r2SCAN+D3(BJ) run on trigonal Hf4SnS3Se7 [No. 156], P substituting for Se (site 1 of 7), 14.3% P finished: unit-cell parameter a = 3.718 Å, cell parameter along the c axis = 30.05 Å, doped-site bond distance d_avg, averaged over the 3 nearest neighbours = 2.579 Å, change in average atomic volume = -2.224 %